Calculated properties

compound & case & functional & ¹⁴N nuclear quadrupole coupling constant [MHz] & spin density integrated over the atom's Voronoi cell [electrons] \\
\hline
w-aluminium nitride & nitrogen–scandium complex (N$_{i}$–Sc$_{Al}$), charge +1, spin 1, about Cs symmetry, nucleus: N with 1 N at 1.26 Å, 1 Al at 1.83 Å and 1 Sc at 2.14 Å, part of the defect and with the most spin & r²SCAN on HSE06 geometries & -0.98 & 0.896 \\